{"formula": "Zr7Pt3", "sg": "No. 186", "xc": "r2SCAN", "density [g/cc]": 9.39, "energy above the convex hull of competing phases [meV/atom]": 5, "atomisation energy per atom [eV/atom]": 6.42, "density of states at the Fermi level [per eV per atom]": 1.04}
{"formula": "LiNbO3-type zinc metagermanate", "xc": "r2SCAN", "density [g/cc]": 6.52, "energy above the convex hull of competing phases [meV/atom]": 81, "atomisation energy per atom [eV/atom]": 4.47}
{"formula": "LiHf2N3", "sg": "No. 71", "xc": "r2SCAN", "density [g/cc]": 9.93, "energy above the convex hull of competing phases [meV/atom]": -103, "atomisation energy per atom [eV/atom]": 6.56}
{"formula": "Sr3HfSn12O16", "sg": "P1", "xc": "r2SCAN", "density [g/cc]": 5.86, "energy above the convex hull of competing phases [meV/atom]": 210, "atomisation energy per atom [eV/atom]": 4.76}
{"formula": "Zr15OsO32", "sg": "No. 1", "xc": "r2SCAN", "density [g/cc]": 6.08, "energy above the convex hull of competing phases [meV/atom]": 32, "atomisation energy per atom [eV/atom]": 7.38}
{"formula": "ReGe2", "sg": "C2/m", "xc": "r2SCAN", "density [g/cc]": 11.40, "energy above the convex hull of competing phases [meV/atom]": 34, "atomisation energy per atom [eV/atom]": 5.07, "density of states at the Fermi level [per eV per atom]": 0.38}
{"formula": "MgNi4O8", "sg": "No. 166", "xc": "r2SCAN", "density [g/cc]": 4.78, "energy above the convex hull of competing phases [meV/atom]": -8, "atomisation energy per atom [eV/atom]": 4.62}
{"formula": "ordered GeTe0.8Se0.2", "sg": "No. 139", "xc": "r2SCAN+rVV10", "density [g/cc]": 6.24, "atomisation energy per atom [eV/atom]": 3.34}
{"formula": "Ag2HgSnTe2S2", "sg": "No. 5", "xc": "r2SCAN+rVV10", "density [g/cc]": 6.29, "atomisation energy per atom [eV/atom]": 2.92}
{"formula": "BaLa2PdO5", "sg": "No. 127", "xc": "r2SCAN", "density [g/cc]": 7.09, "energy above the convex hull of competing phases [meV/atom]": -27, "atomisation energy per atom [eV/atom]": 6.03}
{"formula": "Cu7Au", "sg": "No. 225", "xc": "r2SCAN", "density [g/cc]": 10.85, "energy above the convex hull of competing phases [meV/atom]": 24, "atomisation energy per atom [eV/atom]": 3.82, "density of states at the Fermi level [per eV per atom]": 0.28}
{"formula": "Ag2HgSnTe4", "sg": "No. 121", "xc": "r2SCAN+rVV10", "density [g/cc]": 6.51, "energy above the convex hull of competing phases [meV/atom]": 20, "atomisation energy per atom [eV/atom]": 2.71}
{"formula": "pyrochlore Lu2Mn2O7", "xc": "r2SCAN", "density [g/cc]": 8.08, "energy above the convex hull of competing phases [meV/atom]": -81, "atomisation energy per atom [eV/atom]": 6.11}
{"formula": "ordered Zr0.25Ti0.75N", "sg": "No. 221", "xc": "r2SCAN", "density [g/cc]": 5.89, "energy above the convex hull of competing phases [meV/atom]": 74, "atomisation energy per atom [eV/atom]": 6.73, "density of states at the Fermi level [per eV per atom]": 0.41}
{"formula": "MnVO4", "sg": "Cmcm", "xc": "r2SCAN", "density [g/cc]": 3.97, "energy above the convex hull of competing phases [meV/atom]": 26, "atomisation energy per atom [eV/atom]": 5.54}
{"formula": "Sc8RuSi7O28", "sg": "No. 8", "xc": "r2SCAN0", "density [g/cc]": 3.61, "energy above the convex hull of competing phases [meV/atom]": 51}
{"formula": "Sr23ZnNi24O72", "sg": "No. 8", "case": "spin polarisation off", "xc": "r2SCAN+U", "density [g/cc]": 5.34}
{"formula": "La12Ni6Ge", "sg": "Im-3", "xc": "r2SCAN", "density [g/cc]": 6.65, "energy above the convex hull of competing phases [meV/atom]": 26, "atomisation energy per atom [eV/atom]": 4.44, "density of states at the Fermi level [per eV per atom]": 1.06}
{"formula": "Sn7WO16", "sg": "No. 148", "xc": "r2SCAN", "density [g/cc]": 7.93, "energy above the convex hull of competing phases [meV/atom]": 150, "atomisation energy per atom [eV/atom]": 4.94, "density of states at the Fermi level [per eV per atom]": 0.11}
{"formula": "orthorhombic lanthanum gallate", "xc": "r2SCAN", "density [g/cc]": 7.21, "energy above the convex hull of competing phases [meV/atom]": -16, "atomisation energy per atom [eV/atom]": 6.02, "lab value": "density = 7.208 g/cm³ (perovskite, from unit-cell volume)"}
{"formula": "Ba3Ti2O7", "sg": "Fmm2", "xc": "r2SCAN", "density [g/cc]": 5.95, "energy above the convex hull of competing phases [meV/atom]": 6, "atomisation energy per atom [eV/atom]": 6.27}
{"formula": "Ba2Sr(BO3)2", "sg": "C2/m", "xc": "r2SCAN", "density [g/cc]": 4.93, "energy above the convex hull of competing phases [meV/atom]": -2, "atomisation energy per atom [eV/atom]": 6.26}
{"formula": "Ru2VIn", "sg": "No. 225", "xc": "r2SCAN", "density [g/cc]": 10.32, "energy above the convex hull of competing phases [meV/atom]": 52, "atomisation energy per atom [eV/atom]": 5.14, "density of states at the Fermi level [per eV per atom]": 0.15}
{"formula": "ordered Mg0.2Hg0.8Te", "sg": "No. 82", "xc": "r2SCAN", "density [g/cc]": 6.94, "energy above the convex hull of competing phases [meV/atom]": 10, "atomisation energy per atom [eV/atom]": 1.85}
{"formula": "Fe3SnGe", "sg": "No. 166", "xc": "r2SCAN", "density [g/cc]": 7.79, "energy above the convex hull of competing phases [meV/atom]": 66, "atomisation energy per atom [eV/atom]": 4.22, "density of states at the Fermi level [per eV per atom]": 0.62}
{"formula": "Cs12Pb11ZnBr24Cl12", "sg": "No. 12", "case": "spin polarisation off", "xc": "HSEsol", "density [g/cc]": 4.89}
{"formula": "CaPt5", "sg": "No. 191", "xc": "r2SCAN", "density [g/cc]": 15.49, "energy above the convex hull of competing phases [meV/atom]": -27, "atomisation energy per atom [eV/atom]": 5.65, "density of states at the Fermi level [per eV per atom]": 0.53}
{"formula": "low-temperature Ru2Ge3", "xc": "LDA", "density [g/cc]": 9.51, "energy above the convex hull of competing phases [meV/atom]": -81, "lab value": "density = 9.23 g/cm³ (orthorhombic)"}
{"formula": "Zn7Ru(O2)8", "sg": "No. 148", "xc": "r2SCAN", "density [g/cc]": 5.85, "energy above the convex hull of competing phases [meV/atom]": 296, "atomisation energy per atom [eV/atom]": 3.41}
{"formula": "CeCo3B2", "sg": "No. 191", "xc": "r2SCAN", "density [g/cc]": 8.53, "energy above the convex hull of competing phases [meV/atom]": -13, "atomisation energy per atom [eV/atom]": 5.48, "density of states at the Fermi level [per eV per atom]": 0.42}
{"formula": "Y16HgSi31", "sg": "No. 42", "xc": "r2SCAN", "density [g/cc]": 4.47, "energy above the convex hull of competing phases [meV/atom]": 92, "atomisation energy per atom [eV/atom]": 4.95, "density of states at the Fermi level [per eV per atom]": 0.52}
{"formula": "LiNbO2 (lithium niobite)", "sg": "No. 194", "xc": "r2SCAN+rVV10", "density [g/cc]": 5.80, "energy above the convex hull of competing phases [meV/atom]": -124, "atomisation energy per atom [eV/atom]": 6.18}